Calculated properties

| crystal | system | method | remark | a$_{iso}$(²⁷Al) [MHz] | axial part b of the aluminum-27 hyperfine interaction (A∥ = A$_{iso}$ + 2b) [MHz] |
|---|---|---|---|---|---|
| theta-aluminium oxide | F substituting for O next to Hf substituting for Al ($\mathrm{F_{O}}$–$\mathrm{Hf_{Al}}$), charge -1, spin 1/2, on the O site with 3 Al at a mean 1.83 Å and the Al site with 6 O at a mean 1.93 Å, about C1 symmetry, nucleus: Al with 3 O at 1.80 to 1.89 Å, 2.8 Å from the atom with the most spin | HSE06 | the isotropic part lacks core polarization | 12.8 | 11.9 |
| AlN (aluminium nitride) | Cr substituting for Al ($\mathrm{Cr_{Al}}$), charge 0, spin 3/2, about Cs symmetry, nucleus: Al with 4 N at 1.88 to 1.90 Å, 3.03 Å from the atom with the most spin, mean of 2 alike | r2SCAN on HSE06 geometries | the isotropic part lacks core polarization | 4.28 | 0.76 |